First-principles data

1. MoHCp(CO)3 adsorbed on Mo(110) precovered with 1.7 (Cp) per nm², lateral cell area: 1.75 nm²: RPBE//rev-vdW-DF2 (remark: the same calculation in rev-vdW-DF2 missed its lab check on clean surfaces; an adsorbed state may be short-lived; it may split as it lands) surface binding energy of the adsorbate, Eb (negative if bound) -2.77 eV
2. low-cristobalite SiO2(101) (single-silanol coverage: 4.9 nm⁻²), band of the symmetric Ga-O stretch of OH bonded to Ga (mixed with the Ga-O stretch of O bonded to Ga and Si; one mode per cell) at the reacting site before the step Ga-O-H* + HfCl4 → Ga-O-HfCl3* + HCl (earlier: GaMe3 binds at O-H and loses Me as CH4, then H2O replaces the grafted group's Me with OH, releasing CH4 (twice)), A_cell = 1.6 nm²: r²SCAN+rVV10 (remark: not checked against measurements; less sure, as it couples to atoms that were held) infrared intensity I⊥ (per cell, field perpendicular to the surface plane) 5.4 km/mol